Calculated properties

compound & symmetry & case & method & remark & electronic density of states near the Fermi level (within about 0.2 eV) [states/eV per atom] \\
\hline
TaWO4 & Cmmm & (010) surface, 10.6 Å film & DFT-r2SCAN & doubtful & 0.402 \\